First-principles data

An O atom (of a hydroxyl; neighbours Zn at 2.03 Å (which has 4 O), Zn at 2.05 Å (4 O), In at 2.47 Å (6 O); H at 0.968 Å; 0.97 Å from the defect) at interstitial H (charge +1; as a hydroxyl; nearest metals Zn at 2.5 Å, Zn at 2.5 Å, In at 2.8 Å, Zn at 3.4 Å and In at 3.5 Å) in low-density a-InGaZnO4 model with ρ = 5.53 g·cm⁻³ (broadened by 1 eV, energy scale aligned to the experimental peak of ZnO) was studied in r2SCAN with half a core hole (remark: such values missed their lab check; a learned potential made the glass), where its O K-edge onset energy (σ = 0.25 Mb) equals 533.82 eV, its absorption-weighted mean photon energy ⟨E⟩ at the O K edge from 528 to 548 eV equals 539.75 eV, its O K-edge XANES peak energy (peak 1 of 3) equals 536.1 eV, its O K-edge NEXAFS peak energy (2nd peak out of 3) equals 539.2 eV and its oxygen K-edge NEXAFS peak position (3rd peak out of 3) equals 545.3 eV.